DFT results

We ran WC on sodium substituting for zirconium (17-fold site) in Zr5CSb3 [P63/mcm] (1 in 20) (remark: doubtful: it includes the strain energy of another functional's geometry) and found that its substitution energy is 1.99 eV.

We ran MACE-MPA-0 (machine-learned potential) on Lu2SbPO8 [P-42m] and found that its volume is 11.6 Å³/atom.

When Ag substituting for Pd (site 3 of 5) in Pd12Au3Bi [P4/mmm] (1 in 24) is calculated with PET-OMat-S (machine-learned potential), the substitution energy is -0.08 eV.

When the (100) facet of TbAg2Si2 [I4/mmm] (4.1 Å film) is calculated with DFT-PBEsol, the surface energy is 1.41 J/m2.

We ran DFT (r2SCAN) on antimony substituting for tin (site 1 of 2) in MgPbSn2Te4 [P2/m] (1 in 8) (remark: doubtful: the k-mesh, or the interpolation on it, may be too coarse) and found that its mean distance from the doped site to its 6 nearest neighbours is 3.212 Å.

We ran AM05 on the (10-10) facet of Sr2Ni3 [P-3m1] (14.0 Å film) and found that its density of states within about 0.2 eV of the Fermi level is 1.088 states/eV per atom.

We ran PET-MAD-S 1.6 (machine-learned potential) on cadmium substituting for zinc (site 3 of 5) in Ca2Zn7In [C222] (1 in 21) and found that its substitution energy is -0.01 eV.

We ran rMS-RPBEl on LaRhSi [P213] and found that its density of states within about 0.4 eV of the Fermi level is 0.440 states/eV per atom.